Fe3PtNi4 in No. 2; MACE-MPA-0 (machine-learned potential); V/N: 12 Å^3/atom
Ca2HfPbO6 in No. 14; PBEsol; V/N: 13 Å^3/atom